When Ir4Si5 [P21/m] (r2SCAN structure, axes b < a < c) is calculated with PBEsol + Boltzmann transport with a constant mean free path (remark: not checked against measurements), the transverse orbital magnetoresistance Δρ/ρ at Bλ = 100 T nm (averaged over three axes) is 1.2 %, the transverse orbital magnetoresistance Δρ/ρ at Bλ = 1000 T nm (averaged over three axes) is 33 %, the longitudinal Lorentz-force magnetoresistance Δρ/ρ0 (three-axis mean, B × mean free path = 100 T nm) is 0.40 % and the longitudinal Lorentz-force magnetoresistance Δρ/ρ0 (three-axis mean, B × mean free path = 1000 T nm) is 10 %.

We ran PBEsol + Boltzmann transport with a constant mean free path on BaAuSn3 [I4mm] (r2SCAN structure) (remark: not checked against measurements) and found that its transverse orbital magnetoresistance Δρ/ρ at Bλ = 100 T nm (averaged over three axes) is 1.9 %, its transverse orbital magnetoresistance Δρ/ρ at Bλ = 1000 T nm (averaged over three axes) is 30 %, its longitudinal Lorentz-force magnetoresistance Δρ/ρ0 (three-axis mean, B × mean free path = 100 T nm) is 0.68 % and its longitudinal Lorentz-force magnetoresistance Δρ/ρ0 (three-axis mean, B × mean free path = 1000 T nm) is 5.9 %.

When Ni3Ti-type ZrPd3 (r2SCAN structure) is calculated with r2SCAN with spin–orbit coupling + Boltzmann transport with a constant mean free path (remark: not checked against measurements), the transverse orbital magnetoresistance Δρ/ρ at Bλ = 100 T nm (averaged over three axes) is 0.79 %, the transverse orbital magnetoresistance Δρ/ρ at Bλ = 1000 T nm (averaged over three axes) is 33 %, the longitudinal Lorentz-force magnetoresistance Δρ/ρ0 (three-axis mean, B × mean free path = 100 T nm) is 0.15 % and the longitudinal Lorentz-force magnetoresistance Δρ/ρ0 (three-axis mean, B × mean free path = 1000 T nm) is 4.3 %.

When D022 NbPd3 (r2SCAN structure) is calculated with LAK + Boltzmann transport with a constant mean free path (remark: not checked against measurements), the transverse orbital magnetoresistance Δρ/ρ at Bλ = 100 T nm (averaged over three axes) is 0.39 %, the transverse orbital magnetoresistance Δρ/ρ at Bλ = 1000 T nm (averaged over three axes) is 23 %, the longitudinal Lorentz-force magnetoresistance Δρ/ρ0 (three-axis mean, B × mean free path = 100 T nm) is 0.19 % and the longitudinal Lorentz-force magnetoresistance Δρ/ρ0 (three-axis mean, B × mean free path = 1000 T nm) is 12 %.

We ran r2SCAN with spin–orbit coupling + Boltzmann transport with a constant mean free path on LuPb3 [Pm-3m] (r2SCAN structure) (remark: not checked against measurements) and found that its transverse orbital magnetoresistance Δρ/ρ at Bλ = 100 T nm (averaged over three axes) is 1.7 %, its transverse orbital magnetoresistance Δρ/ρ at Bλ = 1000 T nm (averaged over three axes) is 32 %, its longitudinal Lorentz-force magnetoresistance Δρ/ρ0 (three-axis mean, B × mean free path = 100 T nm) is 1.3 % and its longitudinal Lorentz-force magnetoresistance Δρ/ρ0 (three-axis mean, B × mean free path = 1000 T nm) is 21 %.

When YB4 [P4/mbm] (r2SCAN structure) is calculated with HSE06 + Boltzmann transport with a constant mean free path (remark: not checked against measurements), the transverse orbital magnetoresistance Δρ/ρ at Bλ = 100 T nm (averaged over three axes) is 3.7 %, the transverse orbital magnetoresistance Δρ/ρ at Bλ = 1000 T nm (averaged over three axes) is 110 %, the longitudinal Lorentz-force magnetoresistance Δρ/ρ0 (three-axis mean, B × mean free path = 100 T nm) is 1.7 % and the longitudinal Lorentz-force magnetoresistance Δρ/ρ0 (three-axis mean, B × mean free path = 1000 T nm) is 24 %.

When Li2Ca2Ta3O10 [I4/mmm] (r2SCAN structure) is calculated with LAK + Boltzmann transport with a constant mean free path (remark: not checked against measurements), the transverse orbital magnetoresistance Δρ/ρ at Bλ = 100 T nm (averaged over three axes) is 0.77 %, the transverse orbital magnetoresistance Δρ/ρ at Bλ = 1000 T nm (averaged over three axes) is 45 %, the longitudinal Lorentz-force magnetoresistance Δρ/ρ0 (three-axis mean, B × mean free path = 100 T nm) is 0.056 % and the longitudinal Lorentz-force magnetoresistance Δρ/ρ0 (three-axis mean, B × mean free path = 1000 T nm) is 0.44 %.

We ran LAK + Boltzmann transport with a constant mean free path on Pd5HgSe [P4/mmm] (r2SCAN structure) (remark: not checked against measurements) and found that its transverse orbital magnetoresistance Δρ/ρ at Bλ = 100 T nm (averaged over three axes) is 2.2 %, its transverse orbital magnetoresistance Δρ/ρ at Bλ = 1000 T nm (averaged over three axes) is 44 %, its longitudinal Lorentz-force magnetoresistance Δρ/ρ0 (three-axis mean, B × mean free path = 100 T nm) is 0.53 % and its longitudinal Lorentz-force magnetoresistance Δρ/ρ0 (three-axis mean, B × mean free path = 1000 T nm) is 12 %.

We ran r2SCAN with spin–orbit coupling + Boltzmann transport with a constant mean free path on beta-PdBi2 (r2SCAN structure) (remark: not checked against measurements; without dispersion, so weakly bound layers or chains may lie too far apart; the lattice has imaginary phonons at 295 K in one or more functionals) and found that its transverse orbital magnetoresistance Δρ/ρ at Bλ = 100 T nm (averaged over three axes) is 1.1 %, its transverse orbital magnetoresistance Δρ/ρ at Bλ = 1000 T nm (averaged over three axes) is 45 %, its longitudinal Lorentz-force magnetoresistance Δρ/ρ0 (three-axis mean, B × mean free path = 100 T nm) is 0.60 % and its longitudinal Lorentz-force magnetoresistance Δρ/ρ0 (three-axis mean, B × mean free path = 1000 T nm) is 19 %.

We ran r2SCAN + Boltzmann transport with a constant mean free path on BaZn2Si2 [I4/mmm] (r2SCAN structure) (remark: not checked against measurements) and found that its transverse orbital magnetoresistance Δρ/ρ at Bλ = 100 T nm (averaged over three axes) is 3.6 %, its transverse orbital magnetoresistance Δρ/ρ at Bλ = 1000 T nm (averaged over three axes) is 69 %, its longitudinal Lorentz-force magnetoresistance Δρ/ρ0 (three-axis mean, B × mean free path = 100 T nm) is 2.2 % and its longitudinal Lorentz-force magnetoresistance Δρ/ρ0 (three-axis mean, B × mean free path = 1000 T nm) is 25 %.

We ran HSE06 + Boltzmann transport with a constant mean free path on Lu3Ir [Pnma] (r2SCAN structure, axes c < a < b) (remark: not checked against measurements) and found that its transverse orbital magnetoresistance Δρ/ρ at Bλ = 100 T nm (averaged over three axes) is 4.3 %, its transverse orbital magnetoresistance Δρ/ρ at Bλ = 1000 T nm (averaged over three axes) is 92 %, its longitudinal Lorentz-force magnetoresistance Δρ/ρ0 (three-axis mean, B × mean free path = 100 T nm) is 1.8 % and its longitudinal Lorentz-force magnetoresistance Δρ/ρ0 (three-axis mean, B × mean free path = 1000 T nm) is 30 %.

When Li9Al4 [C2/m] (r2SCAN structure, axes b < c < a) is calculated with PBEsol + Boltzmann transport with a constant mean free path (remark: not checked against measurements), the transverse orbital magnetoresistance Δρ/ρ at Bλ = 100 T nm (averaged over three axes) is 2.3 %, the transverse orbital magnetoresistance Δρ/ρ at Bλ = 1000 T nm (averaged over three axes) is 48 %, the longitudinal Lorentz-force magnetoresistance Δρ/ρ0 (three-axis mean, B × mean free path = 100 T nm) is 0.89 % and the longitudinal Lorentz-force magnetoresistance Δρ/ρ0 (three-axis mean, B × mean free path = 1000 T nm) is 16 %.